First-principles data

[PBEsol] fluorine segregated at the Ru(0001)∥TiN(001) coincidence interface, one solute atom per 1.01 nm², matched at 16:11 surface cells, rotated by 4.3°, TiN strained by 3.1% and -0.2% (remark: not checked against measurements; an idealized interface, with no sites tried inside the TiN): min E_seg vs. substitutional solute in bulk Ru (E_seg < 0: segregation favored) = -3.58 eV
[r2SCAN] hcp-Ru STGB (11-23)[1-100] with Ni solute, substituting for Ru 3.1 Å from the boundary plane, one solute atom per 0.83 nm² (remark: this method missed its lab check): segregation energy relative to a substitutional site in bulk Ru (negative = favorable segregation) = -0.20 eV